First-principles data

Al3 Ni2 Rh1 [P-3m1]
functional: r²SCAN
resistivity from phonons at 300 K (in the basal plane): 10.86 μΩ cm
resistivity from phonons at 300 K (along c): 10.37 μΩ cm
electron-phonon coupling constant λ: 0.436
electrons' mean free path at 300 K: 12.24 nm

Fe3 Ge3 Hf2 Ru3 Ti1 [Imm2]
functional: r²SCAN
formation energy: -0.42 eV/atom

Al2 As3 Ga2 Sb1 [C2]
functional: PET-OMAD-S+D3(BJ) (machine-learned potential)
shear modulus (Hill average): 35.80 GPa
Young's modulus (Hill average): 90.93 GPa
Poisson's ratio (Hill average): 0.270
Vickers hardness (empirical estimate): 5.406 GPa
longitudinal speed of sound in a polycrystal: 4.878 km/s
transverse speed of sound in a polycrystal: 2.739 km/s

Cu2 Sc3 Zn1 [P4/mmm], +1% uniaxial deformation along [110], cell otherwise fixed
functional: r²SCAN
density of states within about 0.2 eV of the Fermi level: 0.631 states/eV per atom
energy relative to the unstrained cell: 0.946 meV/atom
uniaxial stress, positive in tension: 1.548 GPa

rock-salt ZrC [Fm-3m], -3% biaxial strain in the (110) plane
functional: r²SCAN
lowest optical phonon at the zone centre (negative if imaginary): 393.3 cm⁻¹

Co2 Ga1 Ge1 [Fm-3m], under biaxial strain of +1.5% in the (001) plane
functional: GGA-PBEsol
volume: 11.8 Å³/atom

B1 magnesium selenide
functional: DD-RSH-CAM
calculated smallest direct gap: 3.797 eV
experiment: MgSe (zincblende, F-43m): band gap = 4.0 eV

In2 S3 Se3 Y2 [P1]
functional: LDA
remark: doubtful
hole mass (harmonic mean over directions): 0.680 m_e

MoS3 [Imma], +2% biaxial strain in the (001) plane, other dimensions held
functional: HSE06
remark: without LO-TO splitting
highest zone-center phonon: 457 cm-1

Hf1 N2 Sc2 [R-3m]
functional: PET-MAD-S 1.6 (machine-learned potential)
formation energy: -1.66 eV/atom

Al2 Hf1 In2 V2 [Imm2]
functional: r²SCAN
calculated band gap: 0.00 eV

Mo1 Pd1 Ta4 [P4/mmm]
functional: GGA-PBEsol
elastic constant C33: 266.6 GPa
elastic constant C44: 84.77 GPa
Drude plasma energy (mean over directions): 4.877 eV
Drude plasma energy (in the basal plane): 5.092 eV
Drude plasma energy (along c): 4.417 eV
resistivity times mean free path, ρλ (mean over directions): 9.866 10⁻¹⁶ Ω m²

Mo1 N6 W2 [C222]
functional: optB88-vdW
volume: 21.1 Å³/atom

Cd1 Cs1 F6 Rb1 Zn1 [F-43m]
functional: r²SCAN
volume: 15.9 Å³/atom

Rb2 Sb1 Te4 Y1 [P2/m], in the unit cell of K2YSbTe4
functional: r²SCAN
lowest optical phonon at the zone centre (negative if imaginary): 41.32 cm⁻¹
mean electronic relative permittivity: 8.267
long-wavelength refractive index (mean over directions): 2.875

barium monoaluminate [C2]
functional: GGA-PBEsol
mean electronic relative permittivity: 3.073
long-wavelength refractive index (mean over directions): 1.753
experiment: BaAl2O4 (P63): refractive index = 1.683 (at 589 nm)